compound; system; functional; shortest bond from adsorbate N to surface Ru [Å]; longest N-H bond length within the adsorbate [Å]
NH2(ads) on CH-precovered Ru(0001) with a CH areal density of 9.8 × 10^14 cm⁻²; simulation cell of 1.02 nm² in the surface plane; rev-vdW-DF2; 2.10; 1.03